First-principles data

crystal, symmetry, functional, energy above hull [meV/atom], density [g/cm³]
rhombohedral Na2TlCeBr6, R3, r2SCAN+U, 33, 4.18